We ran PET-OMAD-S (machine-learned potential) on S_P (site 2 of 3) in Y2RuNi3P4 (P-4m2) (on 1 of 16 sublattice sites) and found that its substitution energy is 0.3 eV. When Fe_Ti in dimagnesium titanate (P4122) (on 1 of 4 sublattice sites) is calculated with HSE06 hybrid DFT (remark: doubtful), the calculated widest gap near the Fermi level is 3.202 eV.